First-principles data

crystal  space group  functional  bulk over shear modulus  longitudinal sound speed [km/s]  transverse sound speed [km/s]  mean sound speed [km/s]  Debye temperature [K]  minimum lattice thermal conductivity [W/(m K)]
Ag2FeO4  Fddd  r2SCAN+U  3.59  4.47  2.01  2.27  286  0.85